First-principles data

Task: estimate the DFT-r2SCAN result for monoclinic O6 Ru1 Sr2 Tl1 (C2/m, No. 12).
Answer: electron effective mass m* 0.54 m_e

Task: estimate the r2SCAN+U result for Ca2FeTa2O8 (C2/c).
Answer: ratio of bulk to shear moduli (K/G) 2.51, speed of sound (longitudinal) 5.09 km s⁻¹, speed of sound (transverse waves) 2.59 km s⁻¹, mean acoustic wave velocity 2.91 km s⁻¹, θD 373 K and theoretical minimum κL 1.1 W/(m·K)

Q: What does DFT-r2SCAN give for Y2Co5GaB2 (P4/mbm)?
A: The atomic volume is 12 Å^3/atom.

Q: What does DFT-r2SCAN give for Th(AsO4)Br (C2/m)?
A: The E_form is -2.4 eV/atom.

Q: What does r2SCAN+rVV10 give for Na3GaSe3 (P21/c)?
A: The C46 is 3.5 GPa.

Task: estimate the r2SCAN+rVV10 result for orthorhombic Ga1 Na1 Rb2 Sb2 (Ibam, No. 72).
Answer: electron effective mass along c 0.74 m_e, electron effective mass along [100] 0.96 m_e and electron m* (∥ b) 1.7 m_e

Task: estimate the DFT-r2SCAN result for orthorhombic Pd5 Sr1 Te2 (Immm, No. 71).
Answer: average Sr Bader charge 1.46 e, average Pd Bader charge -0.28 e and average Te Bader charge -0.03 e

Q: What does DFT-r2SCAN give for orthorhombic Ir1 Mo5 Ta6 (Immm, No. 71)?
A: The intraband plasma frequency is 5.45 eV, the Fermi-surface rms average of vF is 6.18 ×10⁵ m/s, the bulk resistivity × electron mean free path is 10.8 ×10⁻¹⁶ Ω m², the lowest free-carrier plasma energy is 5.22 eV, the plasma frequency along the direction where it is highest is 5.72 eV and the ρ0λ along the best axis is 10.1 ×10⁻¹⁶ Ω m².